{"compound": "OH-covered wurtzite CoO(0001) (5.7 bridging OH/nm²) as a model for the native oxide on Co", "system": "reaction Ru(tmm)(CO)3 → C7H5O3Ru* + H* (by C-H scission, and then H2O leaves to the gas; Ru(tmm)(CO)3 = tricarbonyl(trimethylenemethane)ruthenium) at a full inhibitor layer of butylphosphonic acid (bound by BuPO3H2 → PC4H10O3* + H*; 2.8 per nm²), slab cell with a surface area of 1.40 nm²", "method": "rev-vdW-DF2//r2SCAN+rVV10", "remark": "not checked against measurements; this method nearly closes the oxide's gap", "reaction energy (from the separated reactants to the adsorbed products) [eV]": 1.64, "reaction energy (from the separated reactants to the separated products) [eV]": 2.37}
{"compound": "clean Mo(110)", "system": "reaction C2H5* + H2 → C2H6 + H* at a full inhibitor layer of iodoethane (bound by EtI → C2H5* + I*; 2.6 per nm²), in-plane cell area 1.54 nm², pressure of the gas 10 Pa", "method": "transition-state theory on rev-vdW-DF2//r2SCAN+rVV10", "remark": "r2SCAN+rVV10 missed its lab check on layers' densities and losses; a lower path may exist; the loss may only thin the layer; the saddle may be that of another motion", "log10 of the net rate per site in s⁻¹, ignoring competing reactions (150 °C)": -3.6, "log10 of the net rate per site in s⁻¹, ignoring competing reactions (250 °C)": -2.3, "log10 of the net rate per site in s⁻¹, ignoring competing reactions (350 °C)": -1.4, "log10 of the net rate per site in s⁻¹, ignoring competing reactions (450 °C)": -0.8}
{"compound": "amorphous HfO2 with 6.7 OH per nm²", "system": "reaction [C6H4N3]* + Hf(NMe2)4 → NMe2* + [C6H4N3]Hf(NMe2)3* (Hf(NMe2)4 = tetrakis(dimethylamido)hafnium) at a full inhibitor layer of benzotriazole (bound by benzotriazole + OH* → C6H4N3* + H2O; 4.2 per nm²), less one molecule per cell,, 1.19 nm² cell, gas at 10 Pa", "method": "transition-state theory on rev-vdW-DF2//r2SCAN+rVV10", "remark": "not checked against measurements; from a constrained structure, not a true saddle; one patch of a glass that a learned potential made; the top is only an upper limit; the top may be a constrained point on the way into the layer; the top of the way in, as none of the reaction's own was located; with estimated vibrations", "log10 of the rate constant of the reaction from the adsorbed state in s⁻¹ (250 °C)": -4.3}
{"compound": "clean Cu(111)", "system": "reaction [C5H7O2]* + Ru(PhEt)(Et-chd) → [C5H7O2]Ru(PhEt)* + Et-chd (Ru(PhEt)(Et-chd) = (1-ethyl-1,4-cyclohexadiene)(ethylbenzene)ruthenium) at a full inhibitor layer of acetylacetone (enol) (bound by Hacac → C5H7O2* + ½ H2; 2.7 per nm²), less one molecule per cell,, slab cell with a surface area of 1.48 nm²", "method": "optB88-vdW//r2SCAN+rVV10", "remark": "not checked against measurements", "reaction energy (from the separated reactants to the separated products) [eV]": -0.42}
{"compound": "clean W(110)", "system": "reaction C2H5S* + H2O → C2H6S + OH* at a full inhibitor layer of diethyl sulfide (bound by Et2S → C2H5S* + C2H5*; 2.7 per nm²), slab cell with a surface area of 1.48 nm²", "method": "optB88-vdW//r2SCAN+rVV10", "remark": "r2SCAN+rVV10 missed its lab check on layers' densities and losses; the reference surface relaxed to a lower form", "activation barrier (from the adsorbed state) [eV]": 0.67, "transition-state energy (relative to the separated reactants) [eV]": 0.33, "reaction energy (from the separated reactants to the adsorbed products) [eV]": 0.05, "reaction energy (from the separated reactants to the separated products) [eV]": 1.58, "reaction energy (from the separated reactants to the separated products, with the surface annealed) [eV]": 1.23, "desorption energy of the gaseous product [eV]": 1.52}
{"compound": "amorphous Al2O3 with 7.2 OH per nm²", "system": "reaction O-H* + Ru(dmpd)2 → O-Ru(dmpd)* + Hdmpd (Ru(dmpd)2 = bis(2,4-dimethylpentadienyl)ruthenium), 2.22 nm² cell, gas at 10 Pa", "method": "transition-state theory on optB88-vdW//r2SCAN+rVV10", "remark": "not checked against measurements; one patch of a glass that a learned potential made; the slab has a lower form", "log10 of the rate constant of desorption of the gaseous product in s⁻¹ (250 °C)": 12.4}
{"compound": "O-precovered Ru(0001) (θ = 0.25 ML, hcp hollows, 2×2 structure)", "system": "tetrakis(dimethylamido)hafnium adsorbed on a full inhibitor layer of (dimethylamino)trimethylsilane (bound by SiMe3(NMe2) → SiC3H9* + C2H6N*; 1.1 per nm²), slab cell with a surface area of 1.76 nm²", "method": "transition-state theory on rev-vdW-DF2//r2SCAN+rVV10", "remark": "not checked against measurements; with estimated vibrations", "Arrhenius activation energy of molecular desorption (250 °C) [eV]": 0.74, "log10 of the rate constant of molecular desorption in s⁻¹ (150 °C)": 10.3, "log10 of the rate constant of molecular desorption in s⁻¹ (250 °C)": 12.0}
{"compound": "OH-terminated a-MoO3 (4.1 OH/nm²) as a model for molybdenum native oxide", "system": "reaction Ru(tmm)(CO)3 → Ru(tmm)(CO)2* + CO (Ru(tmm)(CO)3 = tricarbonyl(trimethylenemethane)ruthenium) at a full inhibitor layer of bis(dimethylamino)dimethylsilane (bound by SiMe2(NMe2)2 + H* → SiC4H12N* + C2H7N; 2.0 per nm²), in-plane cell area 1.46 nm², pressure of the gas 10 Pa", "method": "transition-state theory on r2SCAN+rVV10", "remark": "not checked against measurements; a structure isn't fully relaxed; from a constrained structure, not a true saddle; one patch of a glass that a learned potential made; with estimated vibrations", "log10 of the prefactor of the reaction from the adsorbed state in s⁻¹ (250 °C)": 14.0, "log10 of the rate constant of the reaction from the adsorbed state in s⁻¹ (250 °C)": -4.4}
{"compound": "amorphous Si3N4 with 4.3 NH2 and 4.3 NH per nm²", "system": "reaction N-H* + Ru(EtCp)2 → N-Ru(EtCp)* + EtCpH (Ru(EtCp)2 = bis(ethylcyclopentadienyl)ruthenium) at a full inhibitor layer of 1,2-ethanedithiol (bound by ethanedithiol + NH2* → C2H5S2* + NH3; 3.4 per nm²), 1.16 nm² cell, gas at 10 Pa", "method": "transition-state theory on ωB97M-V//r2SCAN+rVV10", "remark": "not checked against measurements; an unconfirmed saddle; crowded by its periodic images; its edge-sharing tetrahedra may be unusually reactive; one patch of a glass that a learned potential made; the reference layer relaxed to a lower form; the separated products may be too high; the slab has a lower form; with estimated vibrations", "log10 of the net rate per site in s⁻¹, ignoring competing reactions (150 °C)": -37.7, "log10 of the net rate per site in s⁻¹, ignoring competing reactions (250 °C)": -30.8, "log10 of the net rate per site in s⁻¹, ignoring competing reactions (350 °C)": -26.1}
{"compound": "θ-TaN(0001) (full NH layer at the lattice positions of the next N)", "system": "reaction N-H* + MoO2Cl2 → N-MoOCl2(OH)*, slab cell with a surface area of 0.89 nm²", "method": "RPBE//r2SCAN+rVV10", "remark": "not checked against measurements; a structure isn't fully relaxed; its electronic state is in doubt", "reaction energy (from the separated reactants to the adsorbed products, with the surface annealed) [eV]": 0.21}
{"compound": "amorphous TiO2 with 4.1 OH per nm², carrying the product of O-H* + Ru(chd)(CO)3 → O-Ru(CO)3(chd·H)*", "system": "reaction Ru(CO)3(chd·H)* + H2 → Ru(CO)2(chd·H)(H2)* + CO, slab cell with a surface area of 1.46 nm²", "method": "rev-vdW-DF2//r2SCAN+rVV10", "remark": "not checked against measurements; one patch of a glass that a learned potential made", "reaction energy (from the separated reactants to the adsorbed products) [eV]": 0.90, "reaction energy (from the separated reactants to the separated products) [eV]": 1.03, "desorption energy of the gaseous product [eV]": 0.13}
{"compound": "disordered RuO2 layer on Ru(0001), with 3.8 OH per nm² (a model of ruthenium's native oxide)", "system": "reaction HfCp(OMe)3 → Hf(OMe)3* + C5H5* (HfCp(OMe)3 = (cyclopentadienyl)trimethoxohafnium), 1.57 nm² cell", "method": "RPBE//r2SCAN+rVV10", "remark": "r2SCAN+rVV10 missed its lab check on barriers; a lower path may exist; includes a change of the surface's moments; includes a rearrangement of the surface; its electronic state is in doubt; one patch of a glass that a learned potential made", "activation barrier (from the adsorbed state) [eV]": 2.31}
{"compound": "CoSi2(111) terminating in a Si-Co-Si sandwich layer, without adsorbates", "system": "reaction Hf(NMe2)4 → C8H23HfN4* + H* (by C-H scission; Hf(NMe2)4 = tetrakis(dimethylamido)hafnium) at a full inhibitor layer of (dimethylamino)trimethylsilane (bound by SiMe3(NMe2) → SiC5H14N* + H*; 2.7 per nm²), less one molecule per cell,, in-plane cell area 1.10 nm², pressure of the gas 10 Pa", "method": "transition-state theory on rev-vdW-DF2//r2SCAN+rVV10", "remark": "not checked against measurements; with estimated vibrations", "Arrhenius activation energy of the reaction from the adsorbed state (250 °C) [eV]": 1.62, "log10 of the rate constant of the reaction from the adsorbed state in s⁻¹ (250 °C)": -9.1, "log10 of the reverse rate constant in s⁻¹ (250 °C)": 5.7, "log10 of the reaction probability per collision (250 °C)": -18.8}
{"compound": "hydroxylated rutile SnO2(110), with 4.7 terminal OH and 4.7 bridging OH per nm²", "system": "reaction O-H* + MoOCl4 → O-MoOCl3* + HCl, 1.29 nm² cell, gas at 10 Pa", "method": "transition-state theory on r2SCAN+rVV10", "remark": "not checked against measurements; a lower, reacted state exists; other bonds change too; sensitive to the slab's thickness", "Arrhenius activation energy of desorption of the gaseous product (250 °C) [eV]": 0.39, "log10 of the prefactor of desorption of the gaseous product in s⁻¹ (250 °C)": 14.6, "log10 of the rate constant of desorption of the gaseous product in s⁻¹ (250 °C)": 10.8}
{"compound": "hydroxylated wurtzite ZnO(0001), with 5.6 bridging OH per nm²", "system": "reaction O-H* + HfCl4 → O-HfCl3* + HCl at a full inhibitor layer of butanethiol (bound by BuSH + OH* → C4H9S* + H2O; 5.5 per nm²), less one molecule per cell,, 1.44 nm² cell", "method": "HSE06-D3(BJ)//r2SCAN+rVV10", "remark": "not checked against measurements; from a constrained structure, not a true saddle; the polar slab has an unscreened field; the top may be a constrained point on the way into the layer", "transition-state energy (relative to the separated reactants) [eV]": -0.32, "shift of the transition-state energy by the inhibitor (inhibited less uninhibited surface, each at its best site) [eV]": 2.81}
{"compound": "Si-H-terminated α-cristobalite SiO2(101) (4.9 groups/nm²)", "system": "bis(ethylbenzene)molybdenum adsorbed, slab cell with a surface area of 1.63 nm²", "method": "optB88-vdW//r2SCAN+rVV10", "remark": "not checked against measurements", "molecular adsorption energy (negative if bound) [eV]": -0.82}
{"compound": "TiN (100), bare", "system": "reaction [C8H17O3P]H* + MoO2Cl2 → [C8H17O3P]MoOCl2(OH)* at a full inhibitor layer of octylphosphonic acid (bound by OctPO3H2 → PC8H18O3* + ½ H2; 5.0 per nm²), less one molecule per cell,, in-plane cell area 1.78 nm², pressure of the gas 10 Pa", "method": "transition-state theory on rev-vdW-DF2//r2SCAN+rVV10", "remark": "not checked against measurements; a higher saddle may lie on the way; from a constrained structure, not a true saddle; its electronic state is in doubt; the top may be a constrained point on the way into the layer; with estimated vibrations", "Arrhenius activation energy of the reaction from the adsorbed state (400 °C) [eV]": 0.95, "log10 of the rate constant of the reaction from the adsorbed state in s⁻¹ (400 °C)": 4.8, "log10 of the reverse rate constant in s⁻¹ (400 °C)": 3.3, "log10 of the forward rate per site in s⁻¹, ignoring the reverse reaction (400 °C)": -3.2}
{"compound": "clean Pt(111)", "system": "reaction Ru(tmm)(CO)3 → C7H5O3Ru* + H* (by C-H scission; Ru(tmm)(CO)3 = tricarbonyl(trimethylenemethane)ruthenium) at a full inhibitor layer of acetic acid (bound by AcOH → C2H3O2* + ½ H2; 7.2 per nm²), less one molecule per cell,, slab cell with a surface area of 1.67 nm²", "method": "r2SCAN+rVV10", "remark": "not checked against measurements", "reaction energy (from the separated reactants to the adsorbed products) [eV]": 1.09}
{"compound": "TiC (100), bare", "system": "reaction RuCp2 → Ru(C5H5)* + C5H5* (RuCp2 = bis(cyclopentadienyl)ruthenium), in-plane cell area 1.21 nm², pressure of the gas 10 Pa", "method": "transition-state theory on optB88-vdW//r2SCAN+rVV10", "remark": "r2SCAN+rVV10 missed its lab check on sticking probabilities; a lower path may exist; a structure isn't fully relaxed; the path was followed in a higher electronic state; with estimated vibrations", "log10 of the rate constant of the reaction from the adsorbed state in s⁻¹ (250 °C)": -6.4}
{"compound": "amorphous InGaZnO4 with 6.9 OH per nm²", "system": "reaction O-H* + Ru(PhEt)(Et-chd) → O-Ru(Et-chd)(PhEt·H)* (Ru(PhEt)(Et-chd) = (1-ethyl-1,4-cyclohexadiene)(ethylbenzene)ruthenium), 1.16 nm² cell, gas at 10 Pa", "method": "transition-state theory on rev-vdW-DF2//r2SCAN+rVV10", "remark": "this method missed its lab check on sticking probabilities; a higher saddle may lie on the way; a lower path may exist; an unconfirmed saddle; crowded by its periodic images; from a constrained structure, not a true saddle; one patch of a glass that a learned potential made; the slab has a lower form; with estimated vibrations", "log10 of the rate constant of the reaction from the adsorbed state in s⁻¹ (250 °C)": 0.4}
{"compound": "hydroxyl-covered hexagonal La2O3(0001) (OH coverage 10.0 nm⁻²)", "system": "reaction [C6H6N]* + Ru(EtCp)2 → EtCp* + [C6H6N]Ru(EtCp) (Ru(EtCp)2 = bis(ethylcyclopentadienyl)ruthenium) at a full inhibitor layer of aniline (bound by aniline + OH* → C6H6N* + H2O; 3.3 per nm²), less one molecule per cell,, in-plane cell area 1.20 nm², pressure of the gas 10 Pa", "method": "transition-state theory on optB88-vdW//r2SCAN+rVV10", "remark": "not checked against measurements; from a constrained structure, not a true saddle; the constraint may raise the top; the slab has a lower form; the surface has many forms, and lower ones may exist; the true top may be higher; with estimated vibrations", "log10 of the rate constant of the reaction from the adsorbed state in s⁻¹ (250 °C)": -26.7}
{"compound": "H:Si(110) with one H per top Si atom vs a-SiO2 (4.1 OH nm⁻²)", "system": "initial uptake of RuO4 with no inhibitor, p_precursor = 10 Pa", "method": "transition-state theory on rev-vdW-DF2//r2SCAN+rVV10 (no better than guessing on published processes)", "remark": "this method missed its lab check on sticking probabilities; first steps on ideal surfaces, not a film's selectivity; one patch of a glass that a learned potential made; the limits are for a further step that takes 1 s or no time; the slab has a lower form; this approach missed its lab check on selectivity; uptake on H-terminated Si(110) may be too low", "lower limit of log10 of the uptake rate on H-terminated Si(110) over that on SiO2 (150 °C)": 10.7, "lower limit of log10 of the uptake rate on H-terminated Si(110) over that on SiO2 (250 °C)": 8.9, "lower limit of log10 of the uptake rate on H-terminated Si(110) over that on SiO2 (350 °C)": 7.7, "upper limit of log10 of the uptake rate on H-terminated Si(110) over that on SiO2 (150 °C)": 23.2, "upper limit of log10 of the uptake rate on H-terminated Si(110) over that on SiO2 (250 °C)": 21.3, "upper limit of log10 of the uptake rate on H-terminated Si(110) over that on SiO2 (350 °C)": 20.0}
{"compound": "Si(100)-(2×1), with one NH2 and one H on each dimer, and every NH2 on the same side of the row", "system": "HfCl4 adsorbed on a full inhibitor layer of butanethiol (bound by BuSH + NH2* → C4H9S* + NH3; 3.4 per nm²), 1.18 nm² cell", "method": "transition-state theory on ωB97M-V//r2SCAN+rVV10", "remark": "not checked against measurements; with estimated vibrations", "Arrhenius activation energy of molecular desorption (250 °C) [eV]": 0.94, "log10 of the rate constant of molecular desorption in s⁻¹ (150 °C)": 5.8, "log10 of the rate constant of molecular desorption in s⁻¹ (250 °C)": 8.0, "log10 of the rate constant of molecular desorption in s⁻¹ (350 °C)": 9.4}
{"compound": "bare Co(0001)", "system": "reaction RuCp2 → Ru(C5H5)* + C5H5* (RuCp2 = bis(cyclopentadienyl)ruthenium), 0.84 nm² cell, gas at 10 Pa", "method": "transition-state theory on rev-vdW-DF2//r2SCAN+rVV10", "remark": "this method missed its lab check on sticking probabilities; a higher saddle may lie on the way; crowded by its periodic images; the adsorbed molecule has a nearly broken bond", "log10 of the rate constant of the reaction from the adsorbed state in s⁻¹ (250 °C)": 4.6}
{"compound": "clean Ir(111)", "system": "reaction RuCp2 → Ru(C5H5)* + C5H5* (RuCp2 = bis(cyclopentadienyl)ruthenium), in-plane cell area 1.02 nm², pressure of the gas 10 Pa", "method": "transition-state theory on optB88-vdW//r2SCAN+rVV10", "remark": "r2SCAN+rVV10 missed its lab check on sticking probabilities; crowded by its periodic images; from a constrained structure, not a true saddle; the adsorbed molecule has a nearly broken bond; with estimated vibrations", "log10 of the rate constant of the reaction from the adsorbed state in s⁻¹ (250 °C)": -0.6}
{"compound": "NiAl (110), bare", "system": "reaction BuSH → SH* + C4H9* (BuSH = butanethiol), in-plane cell area 0.92 nm², pressure of the gas 10 Pa", "method": "transition-state theory on rev-vdW-DF2//r2SCAN+rVV10", "remark": "this method missed its lab check on sticking probabilities; with estimated vibrations", "log10 of the rate constant of the reaction from the adsorbed state in s⁻¹ (250 °C)": 2.4}
{"compound": "amorphous WO3 with 4.1 OH per nm² (a model of tungsten's native oxide), carrying the product of O-H* + Ru(dmbd)(CO)3 → O-Ru(CO)3(dmbd·H)*", "system": "reaction Ru(CO)3(dmbd·H)* + H2 → RuH(CO)3* + dmbd·H2, slab cell with a surface area of 1.46 nm²", "method": "HSE06-D3(BJ)//r2SCAN+rVV10", "remark": "not checked against measurements; a higher saddle may lie on the way; one patch of a glass that a learned potential made", "activation barrier (from the adsorbed state) [eV]": 0.96, "transition-state energy (relative to the separated reactants) [eV]": 0.81}